{"formula": "Mg8AuAl2", "sg": "Immm", "case": "(001) surface, 21.4 Å film", "xc": "rev-vdW-DF2", "density of states within about 0.2 eV of the Fermi energy [states/eV per atom]": 0.378}
{"formula": "Al5W", "sg": "P6_322, No. 182", "case": "vanadium substituting for aluminum (site 1 of 3), 1 in every 40 substituted", "xc": "r2SCAN", "cell length a [Å]": 4.863, "c [Å]": 8.823, "average distance from the dopant site to its 12 nearest neighbors [Å]": 2.767, "per-atom volume change ΔV/V0 [%]": -0.345}
{"formula": "Mg3ZnAl3", "sg": "P63/m", "case": "(10-11) surface, 7.7 Å film", "xc": "r2SCAN", "density of states within about 0.2 eV of the Fermi energy [states/eV per atom]": 0.386}
{"formula": "Ba2PtPd", "sg": "P21/m", "xc": "PBEsol", "atomic volume [Å^3/atom]": 28.4}